First-principles data

compound  symmetry  case  functional  calculated energy band gap [eV]
ScAl₂N₃  Cm, no. 8  fixed GaAl₂N₃ cell  B3LYP  5.47
CuAlO2  P63/mmc  on the lattice of CuGaO2  HSE06  3.14
TiWO₅  I4mm, no. 107  -  PBEsol  0.67
CsKGe₂Cl₆  P4/mmm, no. 123  -  PBE  0.57